Simulation summary

When CsBa2AsBr2 (P-6m2) is calculated with r2SCAN, the E_f is -1.91 eV atom⁻¹.